Simulation summary

Crystal & Symmetry & Case & Method & Remark & Result \\
\hline
FeZnSSe & Cm & - & DFT-PBE & doubtful & average DOS within approximately ±0.4 eV of the Fermi level 0.688 states/eV per atom \\
CoPtAl2 & P2/m & - & DFT-PBE & - & average DOS within approximately ±0.4 eV of the Fermi level 0.427 states/eV per atom \\
CoVSi & Pnma, no. 62 & - & DFT-PBE & - & average DOS within approximately ±0.4 eV of the Fermi level 0.789 states/eV per atom \\
InSb & Pmmn, no. 59 & - & DFT-PBE & - & average DOS within approximately ±0.4 eV of the Fermi level 0.440 states/eV per atom \\
Ti$_2$W$_2$SSe$_7$ & Pm, no. 6 & - & PBE+SOC & - & average DOS within approximately ±0.4 eV of the Fermi level 0.309 states/eV per atom \\
PdSe & P4$_2$/m, no. 84 & -1.5% biaxial strain in the (001) plane & DFT-PBE & - & average DOS within approximately ±0.4 eV of the Fermi level 0.253 states/eV per atom; energy relative to the unstrained structure 3.948 meV/atom; avg. in-plane stress (+ = tension) -1.999 GPa \\
Pb$_5$Ge$_2$Si$_5$ & P3m1, no. 156 & on the lattice of Sn5Ge2Si5 & DFT-PBEsol & - & average DOS within approximately ±0.4 eV of the Fermi level 0.382 states/eV per atom \\
Al$_3$B$_3$N$_5$As & Amm2, no. 38 & - & DFT-PBE & doubtful & average DOS within approximately ±0.4 eV of the Fermi level 0.217 states/eV per atom \\
V$_3$Al$_3$N$_8$ & P$\bar{6}$, no. 174 & -1.6% uniaxial strain along [1-100] & DFT-PBE & doubtful & average DOS within approximately ±0.4 eV of the Fermi level 0.161 states/eV per atom \\
Chevrel-phase Mo$_6$LiSe$_8$ & R$\bar{3}$, no. 148 & -4.5% biaxial strain in the (0001) plane & DFT-PBEsol & - & average DOS within approximately ±0.4 eV of the Fermi level 0.499 states/eV per atom; energy relative to the unstrained structure 25.16 meV/atom; avg. in-plane stress (+ = tension) -4.585 GPa \\
Ti$_2$ZrHfSi$_8$ & Amm2, no. 38 & - & AM05 & - & average DOS within approximately ±0.4 eV of the Fermi level 0.273 states/eV per atom \\
Cr$_3$WO$_8$ & Pm, no. 6 & -1.5% biaxial strain in the (001) plane & revPBE & - & average DOS within approximately ±0.4 eV of the Fermi level 0.309 states/eV per atom; spin polarization near E$_F$ 77.64 %; maximum local spin moment 2.545 Bohr magnetons \\